DFT results

formula, space group, system, functional, remark, result
trigonal MgCdS₂, "P3m1, No. 156", uniaxial [11̄00] strain of +1%, DFT (PBE), -, theoretical Eg (direct) 1.888 eV
tetragonal FeNi₂, "I4/mmm, No. 139", -, LAK, doubtful: it includes the strain energy of another functional's geometry, formation energy from the elements -0.05 eV/atom